{"formula": "Cu2BeSiS4", "sg": "I-42m", "case": "Si on Be's site", "xc": "r²SCAN with HSE06 band edges", "remark": "further charges may be stable", "ZPL energy for electron capture by the +1 charge state [eV]": 1.42, "Franck–Condon relaxation energy on electron trapping by the +1 charge state [eV]": 0.61, "luminescence band maximum for radiative capture of an electron by the defect with charge +1 [eV]": 0.80, "PL band width W(300 K) for electron capture by the +1 state [eV]": 0.45}
{"formula": "BiTeCl", "sg": "P63mc", "xc": "r²SCAN+rVV10", "monolayer strain on release from the crystal [%]": 0.0, "bulk interlayer spacing [Å]": 6.31, "shortest distance between atoms in adjacent layers [Å]": 3.80}
{"formula": "Ni3Sn", "sg": "P63/mmc", "case": "(10-10) surface, ending in NiSn over 2 Ni", "xc": "DFT-r2SCAN", "work function φ [eV]": 4.5}
{"formula": "chalcopyrite MgSiP2", "case": "Si-on-Mg antisite", "xc": "r²SCAN with HSE06 band edges", "remark": "further charges may be stable", "photoluminescence linewidth at room temperature for recombination of a valence-band hole with the defect in charge state +1 [eV]": 0.34}
{"formula": "La2S3(101)", "sg": "#62", "case": "terminated by La (out of LaS), with S (out of LaS) and S beneath", "xc": "r²SCAN+rVV10", "La surface-atom displacement along the outward normal, referenced to the slab center [Å]": -0.47}
{"formula": "TiHf2S6", "sg": "#12", "case": "Nb dopant on a Ti site", "xc": "r²SCAN+rVV10 with HSE06 band edges", "(0/+1) charge transition level above the VBM [eV]": 0.92, "(0/+1) charge transition level below the CBM [eV]": 0.39}
{"formula": "huntite-type YGa3B4O12(10-11)", "case": "terminated by 2 O, with Ga beneath, from the bulk band edges", "xc": "DFT-r2SCAN", "conduction band minimum below the vacuum level [eV]": 2.5}
{"formula": "CH10AlFN2O6P2", "sg": "#63", "case": "small hole polaron", "xc": "r²SCAN+rVV10", "stabilisation energy of the self-trapped state [eV]": 1.06, "trap level above the valence band edge [eV]": 2.47, "energy cost of the lattice distortion [eV]": 1.41, "barrier height for site-to-site hopping [eV]": 0.43}
{"formula": "Tl2TeO3", "sg": "#14", "case": "vacancy on the O sublattice, Wyckoff 4e, x = 0.41, y = 0.7, z = 0.3", "xc": "r²SCAN+rVV10 with HSE06 band edges", "remark": "further charges may be stable", "no-phonon line energy for hole trapping by the defect in charge state +1 [eV]": 1.83, "lattice reorganization energy λ (h⁺ capture, initial q = +1) [eV]": 1.91}
{"formula": "RuCr2Sr6O12(001)", "sg": "#12", "case": "terminated by 3 O, with 3 Sr beneath", "xc": "DFT-r2SCAN", "tensile surface stress τ averaged over in-plane directions [N/m]": 0.9}
{"formula": "wurtzite AlN", "sg": "#186", "case": "pair made of a Si dopant on an Al site and a Sc dopant on an Al site", "xc": "DFT-HSE06", "(0/+1) charge transition level above the VBM [eV]": 5.12, "(0/+1) charge transition level below the CBM [eV]": 0.47, "(-1/0) charge transition level above the VBM [eV]": 5.32, "(-1/0) charge transition level below the CBM [eV]": 0.28}
{"formula": "8H-SiC", "case": "vacancy on the Si sublattice, Wyckoff site 2b, x = 1/3, y = 2/3, z = 0.12", "xc": "r²SCAN with HSE06 band edges", "(+1/+2) charge transition level above the VBM [eV]": 1.47, "(+1/+2) charge transition level below the CBM [eV]": 1.18, "(-1/+1) charge transition level above the VBM [eV]": 1.91, "(-1/+1) charge transition level below the CBM [eV]": 0.75, "(-2/-1) charge transition level above the VBM [eV]": 2.59, "(-2/-1) charge transition level below the CBM [eV]": 0.07}
{"formula": "RuSrO3(0001)", "sg": "#167", "case": "terminated by half a layer of Ru, with SrO3 beneath", "xc": "DFT-r2SCAN", "work function φ [eV]": 4.1, "expt.": "RuSrO3 (Pnma): work function = 5.3 eV"}
{"formula": "CaOHCl", "sg": "#186", "case": "N dopant on an O site", "xc": "DFT-HSE06", "(+2/+3) charge transition level above the VBM [eV]": 0.57, "(+2/+3) charge transition level below the CBM [eV]": 6.32, "(+1/+2) charge transition level above the VBM [eV]": 1.20, "(+1/+2) charge transition level below the CBM [eV]": 5.70, "(0/+1) charge transition level above the VBM [eV]": 2.24, "(0/+1) charge transition level below the CBM [eV]": 4.66}
{"formula": "MgIrGa2", "sg": "P21/c", "case": "Mg migration by the interstitial mechanism, path: the easiest that leads in all three directions", "xc": "r²SCAN on a learned potential's paths", "energy barrier for 3D migration [eV]": 1.25}
{"formula": "zinc-blende AlAs", "sg": "#216", "case": "interstitial H atom", "xc": "DFT-HSE06", "(-1/+1) charge transition level above the VBM [eV]": 1.09, "(-1/+1) charge transition level below the CBM [eV]": 1.00}